Calculated properties

* N on O's site near the interface of amorphous HfO2 on amorphous InGaZn4O7, 0.7 Å into the amorphous HfO2 from interface 2, at a site bonded to 3 Hf: HSE06 hybrid DFT (remark: one site in one model; the defect moves or rebonds away from this site; not converged with the cell's size; its depth differs with its charge; this method missed its lab check) transition level above valence band of amorphous InGaZn4O7 (+4/-1) 2.32 eV, transition level below conduction band of amorphous InGaZn4O7 (+4/-1) 0.15 eV, transition level above valence band of amorphous HfO2 (+4/-1) 2.32 eV, transition level below conduction band of amorphous HfO2 (+4/-1) 3.24 eV